Calculated properties

2H-ZnS(10-10), 16.4 Å thick film
functional: PBE
remark: doubtful: it includes the strain energy of another functional's geometry
surface energy: 0.38 J/m²

TiO [Pm-3m]
functional: r2SCAN
mean density of states in a window of roughly ±0.4 eV centred on EF: 0.672 states/eV per atom

Pt2Mo-type VNi2(001), 3.8 Å thick film
functional: LDA
mean density of states in a window of roughly ±0.2 eV centred on EF: 1.988 states/eV per atom

ZnSnO3(100) [C2/m], 19.0 Å thick film
functional: PET-MAD-S 1.6 (machine-learned potential)
surface energy: 0.75 J/m²